Simulation summary

[r2SCAN meta-GGA] 3C-SiC (F-43m, #216), helium interstitial migration, path: the lowest for long-range travel, charge 0 (remark: not checked against measurements): diffusion barrier at -1.5% volume change under isotropic (hydrostatic) strain = 1.603 eV, diffusion barrier at +1.5% volume change under isotropic (hydrostatic) strain = 1.525 eV, lowest migration barrier over all orientations under -2% biaxial strain in the (001) plane = 1.622 eV, lowest migration barrier over all orientations under +2% biaxial strain in the (001) plane = 1.482 eV, migration energy at -1% strain under uniaxial stress along [110], most favorable orientation = 1.539 eV, migration energy at +1% strain under uniaxial stress along [110], most favorable orientation = 1.503 eV
[scalar-relativistic LDA] isolated system of one neutral manganese atom and one neutral cesium atom, lowest electronic state obtained, classical binary collision, repulsive part of the potential only, energy in the centre-of-mass frame (remark: not checked against measurements): cross section for momentum transfer at an energy of 100 eV = 4.44 Å², cross section for momentum transfer at an energy of 300 eV = 2.77 Å², cross section for momentum transfer at an energy of 1000 eV = 1.50 Å², cross section for momentum transfer at an energy of 3000 eV = 0.789 Å²
[optB88-vdW//r2SCAN+rVV10] amorphous Si3N4 surface with 4.3 F atoms and 4.3 NH groups per nm², reaction Ru(tmm)(CO)3 → RuC7H6O3* (in which the surface's Si-N bond parts; Ru(tmm)(CO)3 = tricarbonyl(trimethylenemethane)ruthenium), cell footprint 1.16 nm² (remark: not checked against measurements; its edge-sharing tetrahedra may be unusually reactive; one patch of a glass that a learned potential made; the slab has a lower form): reaction energy with the products still adsorbed, referenced to the separated reactants = -0.19 eV
[harmonic transition-state theory on optB88-vdW//rev-vdW-DF2] the reaction TiCl* + H* → Ti* + HCl* on Al-terminated γ-TiAl(110) (remark: the same calculation in rev-vdW-DF2 missed its lab check on barriers): common logarithm of the rate constant of the forward reaction in s⁻¹ per site, at 200 °C and unit coverages = -13.8, common logarithm of the rate constant of the forward reaction in s⁻¹ per site, at 300 °C and unit coverages = -9.0, common logarithm of the rate constant of the forward reaction in s⁻¹ per site, at 400 °C and unit coverages = -5.6, log10 of the site-normalized backward rate constant in s⁻¹ at unit coverages, 300 °C = 12.6